DFT results

Compound	Space group	System	Method	Remark	ΔE_sub [eV]
Ga7Te10	R32, rhombohedral	Ag replacing Te (Ag_Te) (site 2 of 5), 1 in 20	DFT-PBEsol	doubtful	1.65
Pd3Ru3Ta2	Pmmm, orthorhombic	Zn replacing Pd (Zn_Pd) (next to 2 Pd, 6 Ru and 4 Ta), 1 in 12	PET-OMat-S (machine-learned potential)	-	0.20
CuGa2PtY	P4/nmm, tetragonal	Zr replacing Y (Zr_Y), 1 in 6	PET-OMAD-S (machine-learned potential)	doubtful: it relaxed to a cell whose proportions differ from the given one's by over 8%	0.83
ordered Mg0.5Cd0.5S0.5Se0.5	P3m1, trigonal	Sb replacing S (Sb_S) (next to 3 Cd and 1 Mg), 1 in 8	DFT-PBEsol	-	2.85